Simulation summary

r2SCAN meta-GGA run on Ca2Ga2Ru (Immm) finished: reflectivity (450 nm) = 51 %, reflectivity (550 nm) = 52 %, reflectivity (633 nm) = 56 %, reflectivity (650 nm) = 58 %
r2SCAN+U+rVV10 shifted to the HSE06 gap run on Br9Cr2Cs3Li (P-3m1) finished: theoretical absorption edge offset above Eg = 0.10 eV, E_onset (direct absorption, α = 10/μm) = 0.60 eV, α_direct at λ = 589 nm = 9.8 per μm, ideal PCE at 0.5 μm absorber thickness (direct transitions only) = 8.7 %
r2SCAN meta-GGA run on Ag5Zr (C2/m) finished: average QTAIM atomic volume of Zr = 15.9 Å³, average QTAIM atomic volume of Ag = 18.5 Å³
r2SCAN+rVV10 shifted to the HSE06 gap run on BrC7F4N (Pna21) finished: index of refraction for a-polarized light (589 nm) = 1.57, refractive index at 589 nm for light polarized along b = 2.07, n (E ∥ c, λ = 589 nm) = 1.91
r2SCAN meta-GGA run on CuHfPt2 (Pmmn) finished: average interband ε₂ between 800 and 2500 nm = 22
r2SCAN+rVV10 run on Rb3Ac2PuSe6 (C2/m) finished: VB1–VB2 splitting in the spin channel of the VBM = 0.11 eV, depth of the opposite-spin valence-band top below the VBM = 1.07 eV
r2SCAN meta-GGA run on AgCa2Ga3Pt4 (P-4m2) finished: bulk elastic modulus = 116 GPa
r2SCAN meta-GGA run on Pd5Au5Zn2 (C2/m) finished: D(EF) with spin-orbit interaction = 0.31 per eV per atom